Simulation summary

| formula | symmetry | functional | result |
|---|---|---|---|
| GeCl2 | #62 | the Bethe-Salpeter equation (on r2SCAN's bands) | first bright exciton's total oscillator strength 0.16 per nm³; singlet–triplet exchange splitting of the lowest exciton 315.9 meV; lowest singlet exciton binding energy from the Bethe–Salpeter equation 0.579 eV; energy of the first bright exciton relative to the lowest singlet exciton 181 meV |
| Cs2SiOS2 | #12 | the Bethe-Salpeter equation (on r2SCAN's bands) | first bright exciton's total oscillator strength 0.39 per nm³; singlet–triplet exchange splitting of the lowest exciton 151.0 meV; lowest bright exciton oscillator strength for optimally polarised light 1.2 per nm³; lowest singlet exciton binding energy from the Bethe–Salpeter equation 1.113 eV; energy of the first bright exciton relative to the lowest singlet exciton 251 meV; energy spacing from the lowest singlet exciton (S1) to the first nondark one 251 meV |